{"compound": "individual Cu ad-atom on Cu(100) whose topmost layer has one in four atoms replaced by Zr", "method": "transition-state theory on RPBE with r2SCAN+rVV10's prefactor", "remark": "not checked against measurements; a lower route may have been missed; the adatom is metastable, as it's lower once it enters or rearranges the surface; the adatom is partly embedded, or the surface buckles under it; the added element's arrangement is assumed", "per-path rate constant for hopping in the lowest-barrier direction at 25 °C [s⁻¹]": 900, "per-path rate constant for hopping in the lowest-barrier direction at 100 °C [s⁻¹]": 88000, "per-path rate constant for hopping in the lowest-barrier direction at 250 °C [s⁻¹]": 1.6e+07, "per-path rate constant for hopping in the lowest-barrier direction at 400 °C [s⁻¹]": 2.9e+08}